Calculated properties

[PBEsol] Mg diffusion along the Σ11 (113)[1-10] symmetric tilt grain boundary in fcc Ir (remark: the same calculation in r2SCAN missed its lab check): substitutional magnesium energy relative to the most stable magnesium state there = 0.00 eV, energy difference between the substitutional Mg–vacancy pair on Ir sites and the most stable state of Mg there = 1.12 eV